RPBE//rev-vdW-DF2 run on the reaction H2O* + Br* → HBr* + OH* on Mo(110) precovered with 6.2 Br per nm², 1.12 nm² cell (remark: not checked against measurements) finished: reaction energy (each species adsorbed separately) = 1.13 eV
DFT (r2SCAN) run on In-Ga-Zn oxide (amorphous, 1:3:2 metal atomic ratio), Ga atom (neighbours O at 1.80, 1.83 and 1.90 Å; H at 1.72 Å; nearest metal Ga at 3.16 Å; 1.72 Å from the defect) at an O vacancy holding one H (charge +1; as H on metal; the missing O was bonded to 2 Ga and 1 Zn; nearest metals Ga at 1.9 Å, Zn at 1.9 Å, Ga at 2.4 Å, Ga at 3.7 Å and Zn at 3.9 Å) (remark: not checked against measurements; a learned potential made the glass; without the cell's charged background, about 0.2 eV higher per unit of positive charge; with the core hole its sign may differ) finished: initial-state Ga 1s binding-energy shift (relative to its element's mean in the defect-free film) = 0.35 eV, initial-state Ga 1s binding-energy shift (relative to the same atom without the defect) = 0.65 eV
PBEsol + Boltzmann transport with a constant mean free path run on atokite (Pd₃Sn), crystal structure from r2SCAN (remark: not checked against measurements) finished: transverse orbital magnetoresistance Δρ/ρ (averaged over three axes, with field times mean free path at 100 T nm) = 3.2 %, transverse orbital magnetoresistance Δρ/ρ (averaged over three axes, with field times mean free path at 1000 T nm) = 92 %, longitudinal orbital magnetoresistance Δρ/ρ (averaged over three axes, with field times mean free path at 100 T nm) = 1.3 %, longitudinal orbital magnetoresistance Δρ/ρ (averaged over three axes, with field times mean free path at 1000 T nm) = 15 %
HSE06+rVV10 on r2SCAN+rVV10 geometries run on Fe/1H-MoSe₂ monolayer with one upper-face Se monovacancy (one Fe atom, no substrate), adsorption from the upper side, 80 sheet atoms per supercell finished: highest filled level relative to the vacuum (on the atom's side) = -5.13 eV, lowest empty level relative to the vacuum (on the atom's side) = -4.20 eV
rev-vdW-DF2 run on the reaction SiCl2OCH(CH2N(CH3)2)(CH3)* → SiClOCH(CH2N(CH3)2)(CH3)* + Cl* on Si-terminated NiSi2(111) (remark: not checked against measurements) finished: reaction energy (each species adsorbed separately) = 0.26 eV
DFT (r2SCAN) run on IrAl [Pm3̄m, cubic], unsupported (110) film with a thickness of 2.96 nm, made, 14 ML, T = 300 K, I ∥ [001], atomic-sphere projection finished: share of the ballistic conductance (layer 7 from the top, Al/Ir) = 5.4 %
r2SCAN+rVV10 run on O-covered Ir(111) (0.25 ML, fcc sites, 2×2), surface Ir atom (bonded to 9 Ir, and to Ta of the adsorbate; 1.2 Å below the adsorbate-free surface's top heavy atom) beside reacted TaCl5 (split into Cl4Ta (on Ir and O) and Cl (on Ir)), surface coverage 0.98 nm⁻² (remark: other products may be lower) finished: shortest bond length Ir-Ir = 2.64 Å, longest bond length Ir-Ir = 2.80 Å, bond length Ir-Ta (to the adsorbate) = 2.61 Å
harmonic transition-state theory on optB88-vdW//rev-vdW-DF2 run on reaction cod* → cyclo[CH2CH2CHCHCH2CHCHCH]* + H* on Al-terminated θ-CuAl2(001), cod: 1,5-cyclooctadiene (remark: the same calculation in rev-vdW-DF2 missed its lab check on barriers) finished: log10 of the forward rate constant in s⁻¹ (200 °C) = 1.8, log10 of the forward rate constant in s⁻¹ (300 °C) = 3.6, log10 of the forward rate constant in s⁻¹ (400 °C) = 4.9, log10 of the backward rate constant in s⁻¹ (300 °C, per site at unit coverages) = 4.1, log10 of the reaction probability per collision from the gas (300 °C) = -2.4
PBEsol at r2SCAN's lattice run on α-GaN, N self-interstitial, charge -1, Cs symmetry, local vibrational mode: the highest of 5, mainly a stretch of N-N finished: harmonic wavenumber = 1073 cm-1
r2SCAN+rVV10 run on single W adatom on the Ta(110) surface whose outermost layer is one-quarter Sn (remark: not checked against measurements; a lower route may have been missed; the added element's arrangement is assumed) finished: hopping diffusion barrier in the easiest direction = 1.949 eV
RPBE on rescaled r2SCAN geometries run on Al [Fm3̄m, cubic], H_i-O_i defect pair, pair at 3.43 Å in a cell of 108 lattice sites, no bridging host atoms, 4 Al in the first shell of H, 4 in that of O (remark: not checked against measurements; takes r2SCAN's k-mesh correction, which is too large for this functional) finished: binding energy (positive if they attract) = 0.013 eV
r2SCAN ΔSCF on r2SCAN+rVV10 geometries run on OH-terminated amorphous InGaZnO₄ (6.9 OH nm⁻²), surface Zn atom (bonded to 4 O; 2.5 Å below the adsorbate-free surface's top heavy atom) beside the adsorbed product of the step O-AlMe2* + H2O → O-AlMe(OH)* + CH4 (earlier: AlMe3 monomer binds at O-H and loses Me as CH4), surface coverage 0.86 nm⁻² (remark: its lab check passed, but had no case like this; one small patch, and a learned potential made the glass; the surface is metastable, as it has a lower form; the product may have lower forms) finished: core-level Zn 2p3/2 binding-energy shift (relative to the substrate's own line) = 0.13 eV, initial-state part of the Zn 2p3/2 shift (relative to the substrate's own line) = -0.08 eV, final-state (screening) part of the Zn 2p3/2 shift (relative to the substrate's own line) = 0.21 eV
PBE0-D3(BJ)//ωB97X-D3(BJ) run on gaseous MoCl2(NCMe)2⁻, quartet, anion of: bis(acetonitrile)dichloromolybdenum (remark: the doublet is spin-contaminated, so the true gap may differ much; a ground state's spin is unsure; the ion is at best metastable) finished: electronic energy of the doublet relative to the quartet = 0.05 eV
hybrid DFT (HSE06) run on β-Si₃N₄, antisite N on the Si sublattice, charge +2, spin 1/2, about Cs symmetry, nucleus: N with 3 Si at 1.72 to 1.73 Å, 2.8 Å from the atom with the most spin, mean of 2 alike finished: isotropic ¹⁴N hyperfine coupling a = 1.44 MHz, axial ¹⁴N hyperfine coupling b (A∥ = a + 2b) = 1.16 MHz, quadrupole coupling eQVzz/h of ¹⁴N = -2.29 MHz, field-gradient asymmetry η = 0.09, net spin on the atom (in its Voronoi cell) = 0.016 electrons, net s spin on the atom (in its PAW sphere) = 0.001 electrons
non-spin-polarized r2SCAN+rVV10//rev-vdW-DF2 run on cyclo[C(CHCH)CHCHCHCH]* + O* → cyclo[C(CHC)CHCHCHCH]* + OH* on Ru(101̄1) (remark: the same calculation in rev-vdW-DF2 missed its lab check; these minima needn't be the lowest) finished: forward barrier from the local minimum just before the transition state = 0.551 eV, reverse barrier from the local minimum just after the transition state = 0.716 eV
hybrid DFT (HSE06) run on isolated Li adatom on an unsupported InSe monolayer (remark: such sites, shapes and spins missed their lab check) finished: net spin moment (charge +1) = 0.0 μB, distance from the Li atom to its nearest neighbour, Se (charge +1) = 2.60 Å, height of the Li atom above the sheet's outer atomic plane (charge +1) = 1.23 Å, Bader charge of the Li atom (charge +1) = 0.91 e, net spin moment (charge -1) = 0.0 μB, distance from the Li atom to its nearest neighbour, Se (charge -1) = 2.44 Å
r2SCAN+rVV10 run on α-cristobalite SiO2(101) with 4.9 single silanols per nm², Al atom (in C2H6AlO; bonded to O and C, and to 2 O of the surface) of the adsorbed product of the step O-AlEt2* + H2O → O-AlEt(OH)* + C2H6 (earlier: AlEt3 monomer binds at O-H and loses Et as C2H6), coverage 0.61 per nm² (remark: the product may have lower forms) finished: bond length Al-O = 1.74 Å, bond length Al-C = 1.95 Å, shortest bond length Al-O (to the surface) = 1.73 Å, longest bond length Al-O (to the surface) = 1.99 Å, height above the adsorbate-free surface's top heavy atom = 0.9 Å
HSE06 on r2SCAN+rVV10 geometries run on tetragonal (P42/nmc) ZrO2 with Ga on 12.5% of the cation sites and Ta on 12.5% of the cation sites, stress-free, one quasi-random Zr24Ga4Ta4O64 cell (remark: the same calculation in r2SCAN+rVV10 missed its lab check) finished: energy relative to the polar Pca21 phase = -15.5 meV per formula unit
ωB97X-D3(BJ) run on gaseous WO(NH2)2⁻, doublet, anion of: diamidooxotungsten finished: zero-point energy = 1.367 eV, lowest harmonic wavenumber = 104 cm-1, highest harmonic wavenumber = 3637 cm-1
DLPNO-CCSD(T)/CBS//B3LYP-D4 plus ωB97M-V/SMD solvation run on the aqueous cleavage of the Si-Si bond of Si(SiH3)(OH)2-SiH3 (a cluster model of silicon) by NH3, 3 further explicit waters, etchant at 1 mol/L, an alternative to the lowest path found, associative path (remark: this method missed its lab check) finished: Gibbs energy barrier at 25 °C (largest rise from the reactants or any minimum reached first) = 103.2 kJ/mol
ωB97M-V/SMD//B3LYP-D4 run on the aqueous cleavage of the Ga-N bond of Ga(OH)2(H2O)-NHGa(OH)2(H2O) (a cluster model of GaN) by Cl⁻, 3 further explicit waters, etchant at 1 mol/L, a path on which the metal first binds the new group (remark: this method missed its lab check; the metal has fewer neighbors than in many solids, so may react far more easily than its film; the metal may hold too few waters; ωB97M-V's barriers on metals are below measured ones; forms with a further bridge, which can be much lower, were left out) finished: gas-phase electronic part of the Gibbs energy barrier at 25 °C = 55.8 kJ/mol, continuum solvation part of the Gibbs energy barrier at 25 °C = 4.2 kJ/mol, zero-point part of the Gibbs energy barrier at 25 °C = -7.5 kJ/mol, thermal enthalpy part of the Gibbs energy barrier at 25 °C = -0.5 kJ/mol, entropic (-TΔS) part of the Gibbs energy barrier at 25 °C = 1.3 kJ/mol
DFT (r2SCAN) run on YAl3N4 [Cm], Ti on Al's site, an ordered alloy, on the 2a site with 4 N neighbours at a mean 1.95 Å finished: distance from the Ti atom to its nearest neighbour, N (charge +1) = 1.86 Å, displacement of the Ti atom from the lattice site (charge +1) = 0.10 Å
PBE0-D3(BJ) run on gaseous WO(OtBu)4 finished: dipole moment = 0.88 D, HOMO energy = -7.41 eV, theoretical HOMO-LUMO gap = 5.65 eV, zero-point energy = 1331.4 kJ/mol, standard entropy at 298 K = 769 J/(mol K), harmonic wavenumber of the strongest infrared band = 989 cm-1
B2GP-PLYP-D3(BJ)//ωB97X-D3(BJ) run on gas-phase dissociative ionization e⁻ + AlCl2(NHMe) → AlCl(NHMe)⁺ + Cl + 2 e⁻ (remark: not checked against measurements) finished: thermochemical threshold energy at 0 K = 12.19 eV
ωB97X-D3(BJ) run on gaseous SnH3(NiPr2)⁻, doublet, anion of: (diisopropylamido)trihydridotin (remark: the ion is at best metastable) finished: Hirshfeld charge on the Sn atom = 0.04 e, least positive Hirshfeld charge on one lone H on the central Sn = -0.21 e, most positive Hirshfeld charge on one lone H on the central Sn = -0.15 e, Hirshfeld charge on the diisopropylamido ligand = -0.53 e, Hirshfeld spin population on the Sn atom = 0.48, lowest Hirshfeld spin population on one lone H on the central Sn = 0.00
DFT (r2SCAN) run on the CsCl-type NiAl(110) / 4 atomic planes of bcc W(110) / CsCl-type NiAl(110) junction, listed from the bottom up, matched at 4:6:4 surface cells, strained by up to 2.9%, each crystal's close-packed rows turned from the last one's by 16° then 16° (remark: an idealized interface) finished: interlayer spacing (between the W and the upper NiAl) = 2.27 Å, shortest W-Al distance (between the W and the upper NiAl) = 2.69 Å, shortest W-Ni distance (between the W and the upper NiAl) = 2.58 Å
ωB97M-V//ωB97X-D3(BJ) run on gas-phase dissociative electron attachment e⁻ + Cu(dmap)2 → Cu(dmap)⁻ + dmap, dmap: 1-dimethylamino-2-propoxo (remark: not checked against measurements) finished: thermochemical threshold energy at 0 K = 3.32 eV
r2SCAN+rVV10 run on Si(001)-(2×1):H surface (termination intact outside the sites involved), band of the symmetric Si-H stretch of SiH3 bonded to Ge (one mode per cell) at the reacting site after the step SiH4(g) → SiH3* + H* (at the two atoms of one dimer (bare Si and bare Ge)), in-plane cell area of 2.4 nm² (remark: the product may have lower forms) finished: harmonic wavenumber = 2199 cm-1, anharmonic wavenumber (Morse estimate) = 2122 cm-1, harmonic wavenumber with D in place of H = 1564 cm-1
r2SCAN ΔSCF on r2SCAN+rVV10 geometries run on adsorbate-free Rh (111) facet, F atom (bonded to C; one of 6 alike) of intact adsorbed hexafluoroacetylacetone (enol), surface coverage 1.01 nm⁻² (remark: its lab check passed, but had no case like this) finished: core-level F 1s binding energy (from the Fermi level, calibrated to one measured line) = 686.98 eV
PBE0-D3(BJ) run on gas-phase reaction Se(OEt)2 → Se(OH)(OEt) + C2H4 (remark: not checked against measurements) finished: reaction enthalpy at 298 K = 78.5 kJ/mol, reaction entropy at 298 K and 1 bar = 164 J/(mol K)
DFT (r2SCAN) run on GaN with dual cation substitution by Mg (25%) and Ta (12.5%) in the layered-hexagonal (h-BN-type) phase, layers held planar, stress-free, Ga₃₀Mg₁₂Ta₆N₄₈ SQS supercell, one configuration (remark: not checked against measurements) finished: lattice constant a = 3.426 Å, lattice constant c = 4.514 Å
r2SCAN-D4//rev-vdW-DF2 run on solid Mo(C11H19N2)3(NMe2) (C11H19N2 has SMILES CC(C)(C)c1cc(C(C)(C)C)[n-]n1), molecular crystal, space group P-1, 2 formula units per primitive cell, an ordered model of a disordered crystal (remark: the same calculation in rev-vdW-DF2 missed its lab check on differences between like compounds) finished: static sublimation energy (no vibrations) = 143.1 kJ/mol, sublimation enthalpy at 298 K (estimated as the static energy minus 2RT) = 138.2 kJ/mol, D4 dispersion part of the static sublimation energy = 115.7 kJ/mol